{"formula": "fluorinated (111) facet of bixbyite In₂O₃ carrying 3.4 F per square nanometre", "case": "reaction InI2* + F* + SiI4(g) → InI3* + SiFI3(g) at a top In atom (originally bonded to 3 O and 3 F), 1.78 nm^2 surface supercell", "xc": "rev-vdW-DF2//r2SCAN+rVV10", "remark": "not checked against measurements; a state may be metastable", "energy change on ligand uptake [eV]": -0.83}
{"formula": "β-phase ZrF₄(100) with a single added ZrF₄ unit", "case": "reaction Zr(NH2)3* + F* + NH3(g) → Zr(NH2)4* + HF(g) at the added Zr atom (originally bonded to 6 F), 1.54 nm^2 surface supercell", "xc": "ωB97M-V//r2SCAN+rVV10", "remark": "not checked against measurements; a state may be metastable", "energy change on ligand uptake [eV]": 0.94}
{"formula": "α-AlF3(01-12) at its sixfold site", "case": "reaction Al(NH3)* + NH3(g) → Al(NH3)2* at a top Al atom (originally bonded to 6 F), 1.92 nm² cell", "xc": "ωB97M-V//r2SCAN+rVV10", "remark": "not checked against measurements; a state may be metastable", "energy change on ligand uptake [eV]": 0.03}
{"formula": "GaF3(01-12) at its sixfold site", "case": "reaction Ga* + F* + HBr(g) → GaBr* + HF(g) at a top Ga atom (originally bonded to 6 F), 2.01 nm² cell", "xc": "ωB97M-V//r2SCAN+rVV10", "remark": "not checked against measurements", "energy change on ligand uptake [eV]": -0.37}
{"formula": "ZnF₂(101) surface", "case": "reaction Zn(CH3)* + F* + CH4(g) → Zn(CH3)2* + HF(g) at a top Zn atom (originally bonded to 5 F), 1.32 nm^2 surface supercell", "xc": "RPBE//r2SCAN+rVV10", "remark": "not checked against measurements; a state may be metastable", "energy change on ligand uptake [eV]": 2.02}
{"formula": "fluorinated m-ZrO₂(1̄11) with 18.0 F/nm²", "case": "reaction Zr(OCH3)3* + F* + Si(CH3)3(OCH3)(g) → Zr(OCH3)4* + SiF(CH3)3(g) at a top Zr atom (originally bonded to 6 F; already out on the surface, 6.4 Å from its lattice site), restructured surface, 1.33 nm² supercell", "xc": "HSE06-D3(BJ)//r2SCAN+rVV10", "remark": "not checked against measurements; includes a rearrangement of the surface; the surface has many rebuilt forms, and lower ones may exist; the surface is metastable, as it has a lower form", "energy change on ligand uptake [eV]": -0.50}